Simulation summary

* Li2RuSi3 (P6_3/mmc, No. 194): anisotropic Eliashberg theory in PBEsol superconducting critical temperature T_c (anisotropic Migdal–Eliashberg) 16.6 K